Computed values

* SnGeSi₂O₈ (Cmmm), +0.8% biaxial strain in the (001) plane: DFT-PBE volume 9.7 Å³/atom
* ordered CdSe₀.₂Te₀.₈ (I4/mmm): DFT (r2SCAN) volume 27.2 Å³/atom